Task: estimate the r²SCAN+rVV10 result for a free-standing (110) film of 6 cation layers cut from tetragonal (P42/nmc) HfO2 (indexed on a 3.6 × 3.6 × 5.2 Å cell, with 3 H2O taken up on each face per 26 Å² cell) (remark: not checked against measurements).
Answer: surface stress fxx (x along the 5.04 Å cell edge, tensile > 0) -0.90 N/m, surface stress σs perpendicular to the 5.04 Å cell vector (negative if compressive) 0.25 N/m and absolute off-diagonal component of the surface stress tensor, with one axis along the 5.04 Å cell edge 0.01 N/m